Computed values

Within HSE06 hybrid DFT, the zinc interstitial (Zn_i) in cubic yttrium(III) oxide [Ia-3, No. 206] (remark: a lower state may be missing; the guest may have taken a host atom's site; a charge may not be stable; the host's gap may be too narrow; this method missed its lab check) is found to have a transition level above valence band (-1/-2) of 4.99 eV and a transition level below conduction band (-1/-2) of 0.66 eV.
Within HSE06 hybrid DFT, the fluorine interstitial (F_i) in cubic gallium(III) phosphide (remark: a lower state may be missing; this method missed its lab check) is found to have a transition level above valence band (+1/-1) of 0.58 eV and a transition level below conduction band (+1/-1) of 1.68 eV.
Measurements on ZnO (P63mc) find a defect level above the valence band of 800 meV (for Li, deep acceptor, Zn site) and a defect level above the valence band of 800 meV (for Li, deep acceptor, Li on Zn site). Lithium replacing zinc (Li_Zn) in zincite (zinc(II) oxide) (net magnetization 1 μB (q = 0), 0 μB (q = -1)) was studied in HSE06 hybrid DFT (remark: this level is far from its measurements), where its transition level above valence band (0/-1) equals 0.15 eV and its transition level below conduction band (0/-1) equals 2.40 eV.
The scandium–vacancy complex (Sc_Ga–V_Ga) in wurtzite gallium(III) nitride [P6_3mc, No. 186] (net magnetization 2 μB (q = -1), 1 μB (q = -2)) was studied in r2SCAN meta-GGA (remark: this method missed its lab check), where its transition level above valence band (-1/-2) equals 1.32 eV and its transition level below conduction band (-1/-2) equals 1.04 eV.
Fe_W + H adatom pair in a suspended 2H-WS2 monolayer was studied in r²SCAN+rVV10 (remark: such values missed their lab check), where its transition level above valence band (-1/-2) equals 2.64 eV, its transition level below conduction band (-1/-2) equals -0.66 eV and its transition level relative to the vacuum level (-1/-2) equals -3.32 eV.
Within r²SCAN with HSE06 band edges, P on O's site in alpha-Ga2O3 [R-3c] (remark: an unsure finite-size correction; a charge may not be stable; the host's gap may be too narrow; this method missed its lab check) is found to have a transition level above valence band (+5/+4) of 2.39 eV, a transition level below conduction band (+5/+4) of 2.25 eV, a transition level above valence band (+4/+3) of 2.59 eV and a transition level below conduction band (+4/+3) of 2.05 eV.
Within HSE06 hybrid DFT, a single aluminum atom adsorbed on a suspended GaSe monolayer (remark: one charge is never the lowest in HSE06 (negative U); such values missed their lab check) is found to have a transition level above valence band (+1/0) of 2.19 eV, a transition level below conduction band (+1/0) of 0.65 eV, a transition level relative to the vacuum level (+1/0) of -4.12 eV, a transition level above valence band (0/-1) of 2.19 eV, a transition level below conduction band (0/-1) of 0.66 eV and a transition level relative to the vacuum level (0/-1) of -4.12 eV.
Within DD-RSH-CAM, germanium replacing calcium (Ge_Ca) in alpha-calcium fluoride (remark: the host's gap may be too wide) is found to have a transition level above valence band (+2/0) of 7.58 eV, a transition level below conduction band (+2/0) of 5.76 eV, a transition level above valence band (0/-1) of 10.52 eV, a transition level below conduction band (0/-1) of 2.82 eV, a transition level above valence band (-1/-3) of 11.00 eV and a transition level below conduction band (-1/-3) of 2.34 eV.